Calculated properties

## WC-type NbN in P-6m2, (11-20) surface, 8.8 Å film
GGA-PBEsol results
work function φ: 4.1 eV
experiment: NbN (phase not stated): work function = 3.92 eV

## (001)-oriented monoclinic GeSi3 surface in No. 12, 13.4-Å-thick slab passivated with hydrogen
GGA-PBE results
EA: 3.7 eV

## (010)-oriented orthorhombic As2Ga3P surface in No. 44, film 5.9 angstroms in thickness
PBE+D3 results
calculated bandgap: 0.4 eV

## hexagonal MoNbS4 in No. 187, S-site Sb (next to 3 Nb), dopant: Sb, 6.25%
GFN1-xTB (tight binding) results
remark: doubtful: it relaxed to a cell whose proportions differ from the given one's by over 8%
DOS near EF (about ±0.4 eV): 0.612 states/eV per atom

## (101)-oriented rutile germanium oxide surface, film 4.8 angstroms in thickness
GGA-PBEsol results
valence band maximum below the vacuum level: 8.3 eV

## rhombohedral antimony tritelluride in No. 166, ultrathin sheet, 3-layer slab
r²SCAN results
EA: 4.2 eV

## orthorhombic AsIn3P2 in No. 36
r²SCAN results
direction-averaged hole mass mh (harmonic mean): 0.160 m₀

## Ga2InN3 in P3m1, Mg substituting for In, 1 in 4
RPBE+D3 results
remark: doubtful: it includes the strain energy of another functional's geometry
substitutional energy: -0.9 eV

## (001)-oriented monoclinic Co2Ir surface in No. 15, film 10.4 angstroms in thickness
PET-OMat-S (machine-learned potential) results
surface energy γ: 2.1 J m-2

## (10-10)-oriented hexagonal GaGdMg surface in No. 189, film 18.8 angstroms in thickness
GGA-PBEsol results
maximum local spin moment: 7.051 μB

## Rb2S3 in Cmc21, (100) surface, 7.6 Å film
PET-OMAD-S (machine-learned potential) results
surface energy γ: 0.2 J m-2

## monoclinic AlAs5Ga2In2 in No. 8
GGA-PBE results
calculated HOMO-LUMO gap: 0.000 eV

## orthorhombic AsIn2N in No. 31
r²SCAN results
cell length a: 3.858 Å
cell parameter along the b axis: 6.942 Å
cell parameter along the c axis: 6.302 Å
density: 6.268 g cm⁻³
mean nearest-neighbor separation: 2.290 Å
minimum distance between any two atoms: 2.178 Å

## CdH2O2 in P-3m1, sheet, 2 layers
r²SCAN results
remark: doubtful
direction-averaged hole mass mh (harmonic mean): 1.139 m₀

## GaI3O9 in P63
GGA-PBEsol results
me*: 0.69 m₀

## NaLiCl2 in R-3m, (11-20) surface, 7.5 Å film
GGA-PBEsol results
EA: 1.8 eV

## monoclinic BiSbSeTe2 in No. 6, ultrathin sheet, 1 monolayer
r²SCAN+D3(BJ) results
remark: doubtful
valence band maximum below the vacuum level: 5.2 eV

## tetragonal Al6BGaP8 in No. 111, neutral Al vacancy (site 2 of 3), 32-atom supercell
LDA results
remark: doubtful: the moment doesn't fit the electron count, so bands are partly filled on this k-mesh
total magnetic moment per cell: 0.732 μB
maximum local spin moment: 0.124 μB

## Hf2PtCu in P4/mmm, (110) surface, 7.0 Å film
GGA-PBE results
work function φ: 4.0 eV

## α-Sn in Fd-3m, (110) surface, 9.5 Å film, hydrogen-capped
r²SCAN results
surface energy referenced to the bulk and molecular H2: 0.494 J m-2

## monoclinic Sb4Se3Te3 in No. 8
HSE06@PBE results
remark: doubtful: a single step from semilocal orbitals may not be sound here
calculated bandgap: 0.2 eV
experiment: Sb2Se1.5Te1.5 (alloy): optical gap = 0.09 eV (optical properties)

## Li4CdP2 in R-3m, (11-20) surface, 10.9 Å film
HSE06@PBE results
EA: 3.3 eV

## Zr3TiO8 in I-42m, neutral Li interstitial, 24-atom cell
GGA-PBE results
remark: doubtful
calculated max. energy gap near EF: 3.287 eV

## Ta4V in Fmmm, (010) surface, 4.6 Å film
GGA-PBE results
remark: doubtful: it includes the strain energy of another functional's geometry
surface energy γ: 2.5 J m-2